Simulation summary

RbIO3 [R3m, No. 160]; an optimally tuned hybrid (PBE-based, with a spin-orbit correction); calculated lowest direct band gap minus fundamental band gap from the optimally tuned hybrid 0.00 eV